## Pd5As3 [Pbam]
r2SCAN+rVV10 results
formation energy: -0.30 eV atom⁻¹

## Mo4WNb4Li4B27 [P31m, No. 157]
r2SCAN results
formation energy: -0.56 eV atom⁻¹

## TeS7 [P2_1, No. 4]
r2SCAN+rVV10 results
formation energy: 0.03 eV atom⁻¹

## Cr2Mo2Te5 [P63/mmc]
r2SCAN+rVV10 results
formation energy: -0.20 eV atom⁻¹

## TiSc4N5 [I4/mmm, No. 139]
r2SCAN results
formation energy: -2.12 eV atom⁻¹

## InPd14CoTh4 [C2/m, No. 12]
r2SCAN results
formation energy: -0.79 eV atom⁻¹

## SnMg2Ba [P4/nmm, No. 129]
r2SCAN results
formation energy: -0.51 eV atom⁻¹

## GaZnTe2I [Cm, No. 8]
r2SCAN+rVV10 results
formation energy: -0.49 eV atom⁻¹

## Bi2NiO5 [Cc]
r2SCAN+U+rVV10 results
formation energy: -1.11 eV atom⁻¹

## Sn3Al2N4 [P3m1, No. 156]
r2SCAN+rVV10 results
formation energy: -0.65 eV atom⁻¹

## YGaO2 [P3m1]
r2SCAN results
formation energy: -2.79 eV atom⁻¹

## Ti7CaNa6Te14 [P-3, No. 147]
r2SCAN results
formation energy: -1.03 eV atom⁻¹

## MoBiSbSe5 [P1, No. 1]
r2SCAN+rVV10 results
formation energy: -0.46 eV atom⁻¹

## ZrMnO3 [R-3, No. 148]
r2SCAN+U results
formation energy: -3.05 eV atom⁻¹

## Zn3HfPN5 [Cm]
r2SCAN+rVV10 results
formation energy: -0.83 eV atom⁻¹

## NaBaB11C [P4mm]
r2SCAN+rVV10 results
formation energy: -0.33 eV atom⁻¹

## RuRhBiO6 [Cc, No. 9]
r2SCAN results
formation energy: -1.09 eV atom⁻¹

## B1 potassium fluoride
r2SCAN0 results
formation energy: -2.96 eV atom⁻¹
experimental value: formation enthalpy = -563 kJ/mol (298 K)

## MoSnHfTe6 [P-3, No. 147], non-spin-polarized
r2SCAN+rVV10 results
formation energy: -0.46 eV atom⁻¹

## Sn7Fe5 [I4mm, No. 107]
r2SCAN results
formation energy: 0.16 eV atom⁻¹

## MgPdC [P42/mmc]
r2SCAN results
formation energy: 0.39 eV atom⁻¹

## Pt2IrO6 [P2/m]
r2SCAN results
formation energy: -0.73 eV atom⁻¹

## ZrAu2Al2 [P4/nmm]
r2SCAN results
formation energy: -0.55 eV atom⁻¹

## Al4Ge3 [Pnnm, No. 58]
r2SCAN results
formation energy: 0.03 eV atom⁻¹

## ZrScSrN3 [C2/c, No. 15]
r2SCAN results
formation energy: -1.73 eV atom⁻¹

## Pd2S [P2_12_12, No. 18]
r2SCAN+rVV10 results
formation energy: -0.30 eV atom⁻¹

## RhAu3Sb2 [P21/c]
r2SCAN+rVV10 results
formation energy: -0.20 eV atom⁻¹

## Tc2SmSi2 [I4/mmm, No. 139], non-spin-polarized
r2SCAN results
formation energy: -0.65 eV atom⁻¹

## niobium nitride (NbN) [P-62m, No. 189]
r2SCAN results
formation energy: -1.34 eV atom⁻¹
experimental value: NbN (phase not stated): formation enthalpy = -1.28 eV/atom (298 K)

## NbMoO2 [P21]
r2SCAN results
formation energy: -1.98 eV atom⁻¹

## Sc2PdBaO6 [P2_1/c, No. 14]
r2SCAN+rVV10 results
formation energy: -2.74 eV atom⁻¹

## Bi4As2Te3 [P-3m1, No. 164]
r2SCAN+D4 results
formation energy: -0.12 eV atom⁻¹